Calculations on a neutral vacancy on the Sc sublattice in Sc2IrCo in Fm-3m, #225 (32-atom cell) with HISS (remark: doubtful) yield a net spin moment of the cell of 4.117 μB.
With MS0, we obtain for Sn substituting for Ta in double perovskite Sr2AlTaO6 in Fm-3m (1 in 4) (remark: doubtful) a net spin moment of the cell of 0.333 μB and a largest spin moment on one atom of 0.028 μB.
With r²SCAN, we obtain for a neutral vacancy on the Y sublattice in YAgS2 in P-421m, #113 (32-atom cell) (remark: doubtful: the moment doesn't fit the electron count, so bands are partly filled on this k-mesh) a net spin moment of the cell of 2.219 μB and a largest spin moment on one atom of 0.165 μB.
With AM05, we obtain for a neutral vanadium antisite on the Y site in scheelite-type YVO4 in I41/a, #88 (24-atom cell) a net spin moment of the cell of 2 μB and a largest spin moment on one atom of 1.815 μB.
Calculations on S on the Se site in NaGdSe2 in R-3m, #166 (7.14% S) with PBEsol yield a net spin moment of the cell of 49 μB and a largest spin moment on one atom of 6.936 μB.
With TM, we obtain for P on the Pb site in tetragonal PbTiO3 (1 in 8) a net spin moment of the cell of 0.998 μB and a largest spin moment on one atom of 0.178 μB.
Calculations on a neutral vacancy on the S sublattice (3-fold site) in Na2NbVS4 in P-6m2, #187 (32-atom cell) with optB86b-vdW (remark: doubtful: the moment doesn't fit the electron count, so bands are partly filled on this k-mesh) yield a net spin moment of the cell of 3.54 μB and a largest spin moment on one atom of 1.319 μB.
With PBEsol+D3(BJ), we obtain for a neutral vacancy on the Cl sublattice in CuH3NCl in I213, #199 (48-atom cell) a net spin moment of the cell of 0.999 μB and a largest spin moment on one atom of 0.204 μB.
With r²SCAN, we obtain for S substituting for F (next to 2 Ni and 1 Zn) in SrNi2ZnF8 in Cmmm (1 in 32) a net spin moment of the cell of 17 μB and a largest spin moment on one atom of 1.763 μB.
Calculations on a neutral Ti antisite on the Na site in Na2TiF6 in P-31m, #162 (27-atom cell) with HSE06 yield a net spin moment of the cell of 3 μB.
With r²SCAN, we obtain for a neutral vacancy on the Sr sublattice in Sr2LuNbO6 in P21/c, #14 (40-atom cell) a net spin moment of the cell of 2 μB and a largest spin moment on one atom of 0.216 μB.
With HSE06, we obtain for a neutral vacancy on the Sn sublattice (site 1 of 2) in CrSn4Se8 in R-3m, #166 (26-atom cell) a net spin moment of the cell of 6 μB and a largest spin moment on one atom of 3.038 μB.